Calculated properties

Calculations on Sn4TiS4Se6 (space group P3m1) with r2SCAN+D3(BJ) yield an average volume per atom of 24.2 Å^3/atom.

Calculations on PdSnSe2 (space group R-3m) with LDA yield a density of states N(E) averaged over approximately E_F ± 0.2 eV of 0.581 states/eV per atom and a mean Fermi velocity ⟨v_F⟩ of 7.080 10⁵ m/s.

With r2SCAN, we obtain for Sn2Ge3SSe4 (space group R3m) (remark: doubtful: it relaxed to a cell whose proportions differ from the given one's by over 8%) a directional harmonic mean hole mass ⟨1/m_h*⟩⁻¹ of 0.395 m_0.

Calculations on MgAu2Al (space group P4/mmm) with HSE06 (remark: doubtful: it includes the strain energy of another functional's geometry) yield an enthalpy of formation of -0.48 eV/atom.

Calculations on Mo3Ir (space group Pm-3n) with r2SCAN yield a frequency of the lowest Γ-point optical mode (negative values denote imaginary frequencies) of 86.17 cm-1.

With TM, we obtain for Li4HF3 (space group Pm-3m) an average volume per atom of 7.9 Å^3/atom.

With r2SCAN+D3(BJ), we obtain for K2PI5 (space group I4mm) a CBM effective mass of 0.47 m_0.

With SevenNet-0+D3(BJ) (machine-learned potential), we obtain for RhAlBr6 (space group C2) (same cell size and shape as RhAlCl6) (remark: without LO-TO splitting) a highest Γ-point phonon frequency of 314 cm-1.

With GAM, we obtain for HfZrTi2Ta4Ge4 (space group Amm2) (remark: doubtful: the cell and its end members may not have kept one structure) a HfTiTa2Ge2–ZrTiTa2Ge2 mixing energy (I4mm endmembers as reference) of 0.333 meV/atom.

Calculations on bismuth oxytelluride (Bi2O2Te) (space group I4/mmm) with PBEsol (remark: without LO-TO splitting) yield a highest Γ-point phonon frequency of 395 cm-1.

Calculations on TiCu2Zn (space group F-43m) with HSE06 yield an enthalpy of formation of -0.07 eV/atom.

With PBEsol, we obtain for RbBaSb (space group P63/mmc) (remark: without LO-TO splitting) a highest Γ-point phonon frequency of 135 cm-1.